DFT results

compound & system & theory & remark & result \\
\hline
amorphous Si$_{44}$N$_{62}$H$_{26}$ (a model of SiN:H at 20 at.% H concentration) & one NO molecule, at one cell's lowest site, centred 2.2 Å from the nearest atom of the undisturbed glass, closest contact N to H 2.25 Å, at rest & r²SCAN+rVV10 & the glass is a bond-switching model; the search can miss sites where the gas takes an electron or reacts & harmonic vibrational frequency of the guest's highest mode with the glass atoms frozen 1900 cm⁻¹; harmonic vibrational frequency of the guest's 2nd highest mode with the glass atoms frozen 220 cm⁻¹; guest harm. vib. freq. (3rd highest, glass fixed) 180 cm⁻¹; 4th highest harmonic frequency from the guest-only partial Hessian 130 cm⁻¹; 5th highest harmonic frequency from the guest-only partial Hessian 90 cm⁻¹ \\
a-SiC:H with 42 at.% H (modeled as Si$_{40}$C$_{44}$H$_{60}$) & one N2 molecule, at one cell's bottleneck, in a ring of 9 Si and 9 C atoms, centred 1.51 Å from the nearest atom of the undisturbed glass, closest contact N to H 1.86 Å, at the transition state & r²SCAN+rVV10 & the glass is a bond-switching model; the top is approximate, as no saddle converged & harmonic vibrational frequency of the guest's highest mode with the glass atoms frozen 2430 cm⁻¹; harmonic vibrational frequency of the guest's 2nd highest mode with the glass atoms frozen 320 cm⁻¹; guest harm. vib. freq. (3rd highest, glass fixed) 290 cm⁻¹; 4th highest harmonic frequency from the guest-only partial Hessian 220 cm⁻¹; 5th highest harmonic frequency from the guest-only partial Hessian 170 cm⁻¹ \\
a-Si:H with C_H = 10 at.% (simulation cell: H$_{12}$Si$_{108}$) & one NH3 molecule, at one cell's bottleneck, in a ring of 17 Si atoms, centred 0.81 Å from the nearest atom of the undisturbed glass, closest contact H to H 1.64 Å, at the transition state & r²SCAN+rVV10 & a learned potential made the glass; for the intact gas, which may also react with the glass & harmonic vibrational frequency of the guest's highest mode with the glass atoms frozen 3440 cm⁻¹; harmonic vibrational frequency of the guest's 2nd highest mode with the glass atoms frozen 3370 cm⁻¹; guest harm. vib. freq. (3rd highest, glass fixed) 3260 cm⁻¹; 4th highest harmonic frequency from the guest-only partial Hessian 1600 cm⁻¹; 5th highest harmonic frequency from the guest-only partial Hessian 1560 cm⁻¹; 6th highest harmonic frequency from the guest-only partial Hessian 1300 cm⁻¹ \\
non-crystalline TiO$_{2}$ & one Ne atom, at one cell's bottleneck, in a ring of 5 Ti and 5 O atoms, centred 1.79 Å from the nearest atom of the undisturbed glass, closest contact Ne to O 2.18 Å, at the transition state & r²SCAN+rVV10 & a learned potential made the glass & harmonic vibrational frequency of the guest's highest mode with the glass atoms frozen 430 cm⁻¹; harmonic vibrational frequency of the guest's 2nd highest mode with the glass atoms frozen 260 cm⁻¹ \\
organosilicate glass (SiCOH) with CH2 as a quarter of its bridges (modelled as Si32C16O48H32) & one H2 molecule, at one cell's lowest site, centred 2.77 Å from the nearest atom of the undisturbed glass, closest contact H to H 2.72 Å, at rest & r²SCAN+rVV10 & the glass is a bond-switching model & harmonic vibrational frequency of the guest's highest mode with the glass atoms frozen 4350 cm⁻¹; harmonic vibrational frequency of the guest's 2nd highest mode with the glass atoms frozen 230 cm⁻¹; guest harm. vib. freq. (3rd highest, glass fixed) 180 cm⁻¹; 4th highest harmonic frequency from the guest-only partial Hessian 140 cm⁻¹ \\
hydrogenated amorphous silicon carbonitride (SiCN:H) with 39% H (modelled as Si36N22C28H54) & one CH4 molecule, at one cell's bottleneck, in a ring of 12 Si, 5 C and 7 N atoms, centred 1.4 Å from the nearest atom of the undisturbed glass, closest contact H to H 1.85 Å, at the transition state & r²SCAN+rVV10 & the glass is a bond-switching model & 7th highest harmonic frequency from the guest-only partial Hessian 1360 cm⁻¹; 8th highest harmonic frequency from the guest-only partial Hessian 1360 cm⁻¹; 9th highest harmonic frequency from the guest-only partial Hessian 1340 cm⁻¹; 10th highest harmonic frequency from the guest-only partial Hessian 670 cm⁻¹; 11th highest harmonic frequency from the guest-only partial Hessian 470 cm⁻¹; 12th highest harmonic frequency from the guest-only partial Hessian 370 cm⁻¹ \\
non-crystalline ZrO$_{2}$ & one H2 molecule, at one cell's lowest site, centred 2.39 Å from the nearest atom of the undisturbed glass, closest contact H to O 2.18 Å, at rest & r²SCAN+rVV10 & a learned potential made the glass; for the intact gas, which may also react with the glass & harmonic vibrational frequency of the guest's highest mode with the glass atoms frozen 4180 cm⁻¹; harmonic vibrational frequency of the guest's 2nd highest mode with the glass atoms frozen 840 cm⁻¹; guest harm. vib. freq. (3rd highest, glass fixed) 660 cm⁻¹; 4th highest harmonic frequency from the guest-only partial Hessian 470 cm⁻¹; 5th highest harmonic frequency from the guest-only partial Hessian 380 cm⁻¹; 6th highest harmonic frequency from the guest-only partial Hessian 180 cm⁻¹ \\
sp²-bonded a-BN & one Kr atom, at one cell's lowest site, centred 3.19 Å from the nearest atom of the undisturbed glass, closest contact Kr to B 3.19 Å, at rest & r²SCAN+rVV10 & the glass is a bond-switching model & harmonic vibrational frequency of the guest's highest mode with the glass atoms frozen 70 cm⁻¹; harmonic vibrational frequency of the guest's 2nd highest mode with the glass atoms frozen 40 cm⁻¹; guest harm. vib. freq. (3rd highest, glass fixed) 40 cm⁻¹ \\
Si$_{40}$O$_{40}$N$_{18}$C$_{10}$H$_{14}$ model of amorphous SiOCN with 11 at.% hydrogen & one Ar atom, at one cell's lowest site, centred 2.87 Å from the nearest atom of the undisturbed glass, closest contact Ar to H 2.86 Å, at rest & r²SCAN+rVV10 & the glass is a bond-switching model & harmonic vibrational frequency of the guest's highest mode with the glass atoms frozen 80 cm⁻¹; harmonic vibrational frequency of the guest's 2nd highest mode with the glass atoms frozen 50 cm⁻¹; guest harm. vib. freq. (3rd highest, glass fixed) 30 cm⁻¹ \\
organosilicate glass (SiCOH) with one methyl group to three Si (modelled as Si30C10O55H30) & one NH3 molecule, at one cell's lowest site, centred 2.68 Å from the nearest atom of the undisturbed glass, closest contact H to H 2.51 Å, at rest & r²SCAN+rVV10 & the glass is a bond-switching model & 7th highest harmonic frequency from the guest-only partial Hessian 290 cm⁻¹; 8th highest harmonic frequency from the guest-only partial Hessian 230 cm⁻¹; 9th highest harmonic frequency from the guest-only partial Hessian 170 cm⁻¹; 10th highest harmonic frequency from the guest-only partial Hessian 130 cm⁻¹; 11th highest harmonic frequency from the guest-only partial Hessian 100 cm⁻¹; 12th highest harmonic frequency from the guest-only partial Hessian 70 cm⁻¹ \\
organosilica glass (SiCOH) with equimolar CH3 and Si (model composition Si$_{22}$C$_{22}$O$_{33}$H$_{66}$) & one Xe atom, at one cell's lowest site, centred 1.97 Å from the nearest atom of the undisturbed glass, closest contact Xe to H 3.03 Å, at rest & r²SCAN+rVV10 & the glass is a bond-switching model & harmonic vibrational frequency of the guest's highest mode with the glass atoms frozen 50 cm⁻¹; harmonic vibrational frequency of the guest's 2nd highest mode with the glass atoms frozen 40 cm⁻¹; guest harm. vib. freq. (3rd highest, glass fixed) 30 cm⁻¹ \\
densified amorphous SiO2 & one CH4 molecule, at one cell's lowest site, centred 2.97 Å from the nearest atom of the undisturbed glass, closest contact H to O 2.52 Å, at rest & r²SCAN+rVV10 & the glass is a bond-switching model & 7th highest harmonic frequency from the guest-only partial Hessian 1320 cm⁻¹; 8th highest harmonic frequency from the guest-only partial Hessian 1300 cm⁻¹; 9th highest harmonic frequency from the guest-only partial Hessian 1300 cm⁻¹; 10th highest harmonic frequency from the guest-only partial Hessian 280 cm⁻¹; 11th highest harmonic frequency from the guest-only partial Hessian 200 cm⁻¹; 12th highest harmonic frequency from the guest-only partial Hessian 180 cm⁻¹ \\
a-SiCN:H with 21 at.% H (modeled as Si$_{46}$N$_{32}$C$_{26}$H$_{28}$) & one H2O molecule, at one cell's bottleneck, in a ring of 11 Si, 5 C and 6 N atoms, centred 1.71 Å from the nearest atom of the undisturbed glass, closest contact H to H 1.60 Å, at the transition state & r²SCAN+rVV10 & the glass is a bond-switching model; for the intact gas, which may also react with the glass & harmonic vibrational frequency of the guest's highest mode with the glass atoms frozen 3700 cm⁻¹; harmonic vibrational frequency of the guest's 2nd highest mode with the glass atoms frozen 3370 cm⁻¹; guest harm. vib. freq. (3rd highest, glass fixed) 1620 cm⁻¹; 4th highest harmonic frequency from the guest-only partial Hessian 700 cm⁻¹; 5th highest harmonic frequency from the guest-only partial Hessian 510 cm⁻¹; 6th highest harmonic frequency from the guest-only partial Hessian 360 cm⁻¹ \\
amorphous SiBCN with 8% H (modelled as Si28B24N54C8H10) & one H2O molecule, at one cell's bottleneck, centred 2.17 Å from the nearest atom of the undisturbed glass, closest contact O to H 2.06 Å, at the transition state & r²SCAN+rVV10 & the glass is a bond-switching model; for the intact gas, which may also react with the glass; what the saddle joins is unconfirmed; the barrier is only a lower bound for its path & 7th highest harmonic frequency from the guest-only partial Hessian 260 cm⁻¹; 8th highest harmonic frequency from the guest-only partial Hessian 220 cm⁻¹ \\
Si$_{27}$C$_{18}$O$_{45}$H$_{54}$ supercell representing low-k OSG (SiCOH) with 2 terminal methyls per 3 Si & one H2O molecule, at one cell's lowest site, centred 2.75 Å from the nearest atom of the undisturbed glass, closest contact H to O 2.10 Å, at rest & r²SCAN+rVV10 & the glass is a bond-switching model & 7th highest harmonic frequency from the guest-only partial Hessian 100 cm⁻¹; 8th highest harmonic frequency from the guest-only partial Hessian 90 cm⁻¹; 9th highest harmonic frequency from the guest-only partial Hessian 50 cm⁻¹ \\
non-crystalline InGaZnO$_{4}$ & one H2O molecule, at one cell's lowest site, centred 2.07 Å from the nearest atom of the undisturbed glass, closest contact H to O 1.62 Å, at rest & r²SCAN+rVV10 & a learned potential made the glass; for the intact gas, which may also react with the glass & 7th highest harmonic frequency from the guest-only partial Hessian 400 cm⁻¹; 8th highest harmonic frequency from the guest-only partial Hessian 290 cm⁻¹; 9th highest harmonic frequency from the guest-only partial Hessian 250 cm⁻¹ \\
non-crystalline Al$_{2}$O$_{3}$ & one H2O molecule, at one cell's lowest site, centred 2.1 Å from the nearest atom of the undisturbed glass, closest contact H to O 1.37 Å, at rest & r²SCAN+rVV10 & a learned potential made the glass; for the intact gas, which may also react with the glass & 7th highest harmonic frequency from the guest-only partial Hessian 470 cm⁻¹; 8th highest harmonic frequency from the guest-only partial Hessian 330 cm⁻¹; 9th highest harmonic frequency from the guest-only partial Hessian 280 cm⁻¹ \\
glassy SiO_x at x = 1.75 (Si$_{40}$O$_{70}$ structural model) & one H2O molecule, at one cell's lowest site, centred 2.5 Å from the nearest atom of the undisturbed glass, closest contact H to O 1.88 Å, at rest & r²SCAN+rVV10 & the glass is a bond-switching model & harmonic vibrational frequency of the guest's highest mode with the glass atoms frozen 3760 cm⁻¹; harmonic vibrational frequency of the guest's 2nd highest mode with the glass atoms frozen 3660 cm⁻¹; guest harm. vib. freq. (3rd highest, glass fixed) 1610 cm⁻¹; 4th highest harmonic frequency from the guest-only partial Hessian 550 cm⁻¹; 5th highest harmonic frequency from the guest-only partial Hessian 440 cm⁻¹; 6th highest harmonic frequency from the guest-only partial Hessian 420 cm⁻¹ \\
phosphosilicate glass with one P to eight Si (modelled as Si32P4O74) & one CO2 molecule, at one cell's bottleneck, in a ring of 12 Si and 12 O atoms, centred 2.03 Å from the nearest atom of the undisturbed glass, closest contact C to O 2.42 Å, at the transition state & r²SCAN+rVV10 & the glass is a bond-switching model & harmonic vibrational frequency of the guest's highest mode with the glass atoms frozen 2410 cm⁻¹; harmonic vibrational frequency of the guest's 2nd highest mode with the glass atoms frozen 1350 cm⁻¹; guest harm. vib. freq. (3rd highest, glass fixed) 640 cm⁻¹; 4th highest harmonic frequency from the guest-only partial Hessian 610 cm⁻¹; 5th highest harmonic frequency from the guest-only partial Hessian 260 cm⁻¹; 6th highest harmonic frequency from the guest-only partial Hessian 190 cm⁻¹ \\
amorphous SiO$_{2}$ network averaging 1/6 OH group per Si atom (model stoichiometry Si$_{36}$O$_{75}$H$_{6}$) & one CO2 molecule, at one cell's lowest site, centred 2.77 Å from the nearest atom of the undisturbed glass, closest contact O to H 2.69 Å, at rest & r²SCAN+rVV10 & the glass is a bond-switching model & 7th highest harmonic frequency from the guest-only partial Hessian 100 cm⁻¹; 8th highest harmonic frequency from the guest-only partial Hessian 70 cm⁻¹; 9th highest harmonic frequency from the guest-only partial Hessian 60 cm⁻¹ \\
amorphous SiOC (9 at.% C, no H, modeled as Si$_{42}$C$_{10}$O$_{64}$) & one CO2 molecule, at one cell's lowest site, centred 2.91 Å from the nearest atom of the undisturbed glass, closest contact C to O 2.93 Å, at rest & r²SCAN+rVV10 & the glass is a bond-switching model; for the intact gas, which may also react with the glass & 7th highest harmonic frequency from the guest-only partial Hessian 60 cm⁻¹; 8th highest harmonic frequency from the guest-only partial Hessian 40 cm⁻¹ \\
non-crystalline Si$_{2}$N$_{2}$O & one Ar atom, at one cell's lowest site, centred 2.42 Å from the nearest atom of the undisturbed glass, closest contact Ar to O 2.61 Å, at rest & r²SCAN+rVV10 & a learned potential made the glass & harmonic vibrational frequency of the guest's highest mode with the glass atoms frozen 230 cm⁻¹; harmonic vibrational frequency of the guest's 2nd highest mode with the glass atoms frozen 180 cm⁻¹; guest harm. vib. freq. (3rd highest, glass fixed) 90 cm⁻¹ \\
amorphous Si$_{28}$B$_{6}$P$_{4}$O$_{75}$ (BPSG, 3 B : 2 P : 14 Si) & one H2O molecule, at one cell's bottleneck, in a ring of 7 Si, 1 B, 3 P and 11 O atoms, centred 2.12 Å from the nearest atom of the undisturbed glass, closest contact H to O 1.80 Å, at the transition state & r²SCAN+rVV10 & the glass is a bond-switching model & 7th highest harmonic frequency from the guest-only partial Hessian 260 cm⁻¹; 8th highest harmonic frequency from the guest-only partial Hessian 220 cm⁻¹ \\
non-crystalline AlN & one N2 molecule, at one cell's lowest site, centred 2.27 Å from the nearest atom of the undisturbed glass, closest contact N to Al 2.11 Å, at rest & r²SCAN+rVV10 & a learned potential made the glass; for the intact gas, which may also react with the glass; the gas is partly an ion, which semilocal DFT favours & harmonic vibrational frequency of the guest's highest mode with the glass atoms frozen 2220 cm⁻¹; harmonic vibrational frequency of the guest's 2nd highest mode with the glass atoms frozen 390 cm⁻¹; guest harm. vib. freq. (3rd highest, glass fixed) 380 cm⁻¹; 4th highest harmonic frequency from the guest-only partial Hessian 320 cm⁻¹; 5th highest harmonic frequency from the guest-only partial Hessian 220 cm⁻¹; 6th highest harmonic frequency from the guest-only partial Hessian 170 cm⁻¹ \\